Computed values

ScTiPd2 (P4/mmm, #123) was studied in r2SCAN, where its lattice constant a equals 3.170 Å and its lattice constant c equals 6.726 Å. V substituting for Ta (site 2 of 3) in Ta5Nb2C7 (R-3m) (20% V) was studied in r2SCAN, where its lattice constant a equals 3.140 Å, its lattice constant c equals 53.45 Å, its mean distance from the doped site to its 6 nearest neighbours equals 2.155 Å and its change in volume per atom equals -2.547 %. Within PBEsol, a thin (001)-oriented layer of Au6Ag5In (about 12 Å thick ({110} on the underlying tetragonal axes)) is found to have a lattice constant a of 4.133 Å, a lattice constant b of 8.169 Å, a mean distance to the nearest neighbour of 2.847 Å and a height between the outermost atoms of 10.29 Å. Within PBEsol, cadmium replacing aluminum (14-fold site) in LaCr4Al8 (C2/m, #12) (1 in 16) is found to have a lattice constant a of 10.35 Å, a lattice constant b of 8.995 Å, a lattice constant c of 5.019 Å, a mean distance from the doped site to its 14 nearest neighbours of 2.950 Å and a change in volume per atom of 1.499 %. Within r2SCAN, La4Cu8As5P (C2, #5) (remark: doubtful: the cells may differ in a second way, such as a distortion that only some of them made, so their differences needn't come from the stated change) is found to have a lattice constant a of 5.861 Å, a mean distance from P to its 4 nearest neighbours of 2.493 Å and a mean distance from As to its 4 nearest neighbours of 2.488 Å. Within r2SCAN+D3(BJ), InGa5S6 (P3m1, #156) is found to have a lattice constant a of 3.632 Å and a lattice constant c of 23.48 Å. Ca4Ag3Bi8 (P-4m2) was studied in PBEsol, where its lattice constant a equals 4.637 Å and its lattice constant c equals 19.04 Å. S substituting for Cl in Cs2TaClBr5 (I4mm) (1 in 4) was studied in r2SCAN, where its lattice constant a equals 7.626 Å, its lattice constant c equals 10.84 Å, its mean distance from the doped site to its nearest neighbour equals 2.196 Å and its change in volume per atom equals 0.341 %. Within r2SCAN, oxygen replacing nitrogen in Ca2Fe2Ge2N (C2/m, #12) (1 in 4) is found to have a lattice constant a of 11.17 Å, a lattice constant b of 3.856 Å, a lattice constant c of 7.108 Å, a mean distance from the doped site to its 2 nearest neighbours of 1.959 Å and a change in volume per atom of 5.394 %. Gallium replacing lead (site 2 of 2) in Pb3O4 (Pbam, #55) (1 in 12) was studied in r2SCAN, where its lattice constant a equals 7.091 Å, its lattice constant b equals 9.900 Å, its lattice constant c equals 3.479 Å, its mean distance from the doped site to its 6 nearest neighbours equals 2.320 Å and its change in volume per atom equals 2.281 %. Sb substituting for S in NbMo3SSe7 (P3m1) (1 in 4) was studied in r2SCAN+rVV10, where its lattice constant a equals 3.341 Å, its lattice constant c equals 25.84 Å, its mean distance from the doped site to its 3 nearest neighbours equals 2.742 Å and its change in volume per atom equals 0.587 %. Within HSE06, germanium replacing magnesium (6-fold site) in Mg2SiO4 (Cmc21, #36) (1 in 20) is found to have a lattice constant a of 2.770 Å, a lattice constant b of 9.481 Å, a lattice constant c of 9.416 Å, a mean distance from the doped site to its 6 nearest neighbours of 2.218 Å and a change in volume per atom of 2.174 %.